Calculated properties

Task: estimate the r²SCAN+D3(BJ) result for CuRhRuNb (space group P4mm, #99).
Answer: calculated band gap E_g 0.00 eV

Q: What does HSE06@PBE give for zinc-blende GaAs?
A: The calculated band gap E_g is 1.11 eV.
In experiments on it, the band gap is 1.42 eV (300 K, bulk).

Task: estimate the r²SCAN result for β-AlLi (space group Fd-3m, #227) (-1% biaxial strain in the (001) plane).
Answer: calculated band gap E_g 0.00 eV
As measured, unstrained AlLi (NaTl type, Fd-3m) has a band gap of 0 eV (metallic, no gap).

Task: estimate the AM05 result for rock-salt ZrC (space group Fm-3m, #225).
Answer: calculated band gap E_g 0.00 eV

Task: estimate the LAK result for A15 AuV3 (space group Pm-3n, #223).
Answer: calculated band gap E_g 0.00 eV
When it is measured, the band gap is 0 eV (A15, a metal, no gap).

Q: What does HSE06 give for B2NP (space group P3m1, #156)?
A: The calculated band gap E_g is 1.29 eV.

Task: estimate the HSE06@PBE result for wurtzite BeO (space group P63mc).
Answer: calculated band gap E_g 9.51 eV
When it is measured, the band gap is 10.5 eV (wurtzite, approximate value).

Q: What does HSE06@PBE give for CdAs2O6 (space group P-31m, #162) (+0.75% uniaxial strain along [0001])?
A: The calculated band gap E_g is 3.89 eV.

Task: estimate the PBEsol+D3(BJ) result for RbO3Br (space group R3m, #160).
Answer: calculated band gap E_g 3.85 eV

Task: estimate the GGA-PBEsol result for zinc-blende InP.
Answer: calculated band gap E_g 0.56 eV
Experimentally, it has a band gap of 1.35 eV (cubic (-43m)).

Q: What does GGA-PBE give for AgNCO (space group R3m) (on the lattice of NaNCO)?
A: The calculated band gap E_g is 1.88 eV.

Task: estimate the GW (G0W0 from PBE) result for B3 BeSe (-2.25% biaxial strain in the (001) plane).
Answer: calculated band gap E_g 3.56 eV
Experiment gives unstrained BeSe (F-43m) a band gap of 4.2 eV.